Simulation summary

| Crystal | Space group | Method | Volume [Å³ per atom] |
|---|---|---|---|
| MgZn2CrN4 | I-42m | r2SCAN | 11.4 |